Li2ZrF6 (P-31m) / hybrid DFT (HSE06) / calculated least direct gap: 9.13 eV / calculated band gap with spin-orbit coupling: 9.02 eV
C₁₄H₉Cl₂NO₅ (P1̄) / hybrid DFT (HSE06) / calculated least direct gap: 3.37 eV / calculated band gap with spin-orbit coupling: 3.36 eV
SnMnTl₂Te₄ (I4̄2m) / hybrid DFT (HSE06) / calculated least direct gap: 0.94 eV / calculated band gap with spin-orbit coupling: 0.79 eV
SnMnLi₂Cl₈ (P2/m) / hybrid DFT (HSE06) / calculated least direct gap: 2.73 eV / calculated band gap with spin-orbit coupling: 2.68 eV
Li₇SbO₆ (P1) / DFT (r2SCAN) / calculated least direct gap: 4.57 eV / calculated band gap with spin-orbit coupling: 4.54 eV
InAcF₆ (Fm3̄m) / hybrid DFT (HSE06) / calculated least direct gap: 8.12 eV / calculated band gap with spin-orbit coupling: 7.47 eV / calculated least direct gap with spin-orbit coupling: 8.11 eV
Ag₃CsCl₄ (Cmmm) / hybrid DFT (HSE06) / calculated least direct gap: 2.47 eV / calculated band gap with spin-orbit coupling: 2.25 eV
CaAsO₃ (P1) / hybrid DFT (HSE06) / calculated least direct gap: 4.30 eV / calculated band gap with spin-orbit coupling: 4.26 eV
MnPb₃Cl₈ (C222) / hybrid DFT (HSE06) / calculated least direct gap: 3.60 eV / calculated band gap with spin-orbit coupling: 2.72 eV
NiInB₂O₆ (P1̄) / r2SCAN+U / calculated least direct gap: 0.65 eV
MnTl₂Cs₂Cl₆ (C2/m) / r2SCAN+U+rVV10 / calculated least direct gap: 3.47 eV / calculated band gap with spin-orbit coupling: 3.25 eV
NpCs₂Br₄F₂ (C2/m) / r2SCAN+U / calculated least direct gap: 2.22 eV / calculated band gap with spin-orbit coupling: 2.12 eV
sulvanite-type copper vanadium telluride (P4̄3m) / GW (G₀W₀@r2SCAN) / calculated least direct gap: 1.44 eV / quasiparticle weight at valence top: 0.73 / quasiparticle weight at conduction bottom: 0.67 / calculated band gap with spin-orbit coupling: 1.08 eV / calculated least direct gap with spin-orbit coupling: 1.43 eV
cesium hexachlorotungstate(V) (R3̄) / hybrid DFT (HSE06) / calculated least direct gap: 1.48 eV
NdRbSiSe₄ (P2₁/m) / hybrid DFT (HSE06) (remark: 4f levels left out) / calculated least direct gap: 2.93 eV
Zn₅K₂P₄ (Cmcm) / hybrid DFT (HSE06) / calculated least direct gap: 2.08 eV / calculated band gap with spin-orbit coupling: 1.66 eV
Sc₃BSe₆ (Cmc2₁) / DFT (r2SCAN) / calculated least direct gap: 1.35 eV
Be₂RaP₂ (I4/mmm) / hybrid DFT (HSE06) / calculated least direct gap: 1.17 eV / calculated band gap with spin-orbit coupling: 0.89 eV / calculated least direct gap with spin-orbit coupling: 1.10 eV
NpFrTe₂ (P6₃/mmc) / hybrid DFT (HSE06) / calculated least direct gap: 1.69 eV
Be₂KF₅ (C2) / DFT (r2SCAN) / calculated least direct gap: 8.35 eV
CsTlBeF4 (P21/m) / hybrid DFT (HSE06) / calculated least direct gap: 5.25 eV / calculated band gap with spin-orbit coupling: 5.00 eV / calculated least direct gap with spin-orbit coupling: 5.00 eV
Sc₂CeNa₃S₆ (C2/m) / DFT (r2SCAN) / calculated least direct gap: 0.41 eV
InHoPbBr₆ (P3̄1c) / hybrid DFT (HSE06) (remark: 4f levels left out) / calculated least direct gap: 3.78 eV
SnPtP (P2₁/c) / hybrid DFT (HSE06) / calculated least direct gap: 0.71 eV / calculated band gap with spin-orbit coupling: 0.16 eV / calculated least direct gap with spin-orbit coupling: 0.68 eV
C₁₃H₉Cu₂IN₄ (P2₁/m) / hybrid DFT (HSE06) / calculated least direct gap: 2.41 eV / calculated band gap with spin-orbit coupling: 2.34 eV / calculated least direct gap with spin-orbit coupling: 2.36 eV
In₂PrTlI₆ (R3) / hybrid DFT (HSE06) (remark: 4f levels left out) / calculated least direct gap: 3.04 eV / calculated band gap with spin-orbit coupling: 2.77 eV / calculated least direct gap with spin-orbit coupling: 2.94 eV
ZnSrAsO (P3̄m1) / hybrid DFT (HSE06) / calculated least direct gap: 0.73 eV / calculated band gap with spin-orbit coupling: 0.62 eV / calculated least direct gap with spin-orbit coupling: 0.62 eV
PdCoLa₂O₆ (R3̄) / hybrid DFT (HSE06) / calculated least direct gap: 2.39 eV
KScSiS4 (P21) / hybrid DFT (HSE06) / calculated least direct gap: 3.42 eV / calculated band gap with spin-orbit coupling: 3.37 eV
MgAg₂GeSe₄ (I4̄) / hybrid DFT (HSE06) / calculated least direct gap: 1.58 eV / calculated band gap with spin-orbit coupling: 1.54 eV
RhCu₂RbCl₈ (P3̄) / hybrid DFT (HSE06) / calculated least direct gap: 1.86 eV
NpMnZn₂O₆ (R3̄) / hybrid DFT (HSE06) / calculated least direct gap: 1.79 eV